Computed values

compound	symmetry	case	theory	remark	result	lab value
In2CrO6	P-31m	+1.5% uniaxial strain along [0001]	MACE-MPA-0+D3(BJ) (machine-learned potential)	-	strain energy 1.204 meV atom⁻¹; uniaxial stress σ (positive in tension) 2.194 GPa	-
MoReS4	P-6m2	-	rev-vdW-DF2	-	ΔE_f -0.7 eV per atom	-
GeSi₅N₈	#82	-	HSE06	-	computed minimum direct energy gap 5.283 eV	-
Mg2CdHgTe4	Cm	-1% biaxial strain in the (010) plane	PET-OMat-S (machine-learned potential)	-	strain energy 1.292 meV atom⁻¹; avg. in-plane stress (+ = tension) -0.575 GPa	-
Co₂Pd₂Ni	#160	-	PET-OMat-S (machine-learned potential)	-	ΔE_f 0.1 eV per atom	-
As₂Se₃	-	2D slab, +1.6% uniaxial strain along the shortest lattice vector	HSE06@PBE	-	electron affinity 3.4 eV	-
In₃AlN₄	#6	[100] axis strained uniaxially by -1%	LDA	-	average electron effective mass 0.08 m₀	-
In₂AlGaSSe₃	#156	[1-100] axis strained uniaxially by -1.6%	PBE+D3(BJ)	-	average electron effective mass 0.15 m₀	-
Cd₃SSe₂	#119	-	Stillinger-Weber (force field)	-	wavenumber of the lowest-lying optical phonon at the Brillouin zone centre (negative if imaginary) 87.55 cm^-1	-
stannite Cu2CdGeSe4	I-42m	-	r2SCAN	-	computed minimum direct energy gap 0.154 eV	band gap 1.29 eV (α, stannite type)
Ga₄Cl₇	#166	at a pressure of 4 GPa	PBEsol	-	mean atomic volume 22 Å^3/atom	-
Sn₂SSe₃	#164	-	PBE+D3(BJ)	-	direction-averaged hole mass m_h (harmonic mean) 0.654 m₀	-
HfNb₃Si₄	#47	at a pressure of 4 GPa	PBEsol	-	DOS within ~0.2 eV of E_F 0.478 states/eV per atom	-
TiTaAl₂	#12	[010] axis strained uniaxially by -0.75%	r2SCAN	-	lattice parameter a 11.96 Å; cell length b 3.965 Å; c lattice constant 9.122 Å; D_calc 7.239 g/cm3; average nearest-neighbour interatomic distance 2.806 Å; smallest first-neighbour distance of tantalum 2.804 Å	-
Pd₂NiGe₂Si	#115	under biaxial strain of -1.2% in the (001) plane	PBEsol	-	DOS within ~0.2 eV of E_F 0.293 states/eV per atom; strain energy 3.340 meV atom⁻¹; avg. in-plane stress (+ = tension) -3.023 GPa	-
ReWS₃Se	#156	-	vdW-DF-cx	doubtful	spin polarization near E_F -16.93 %	-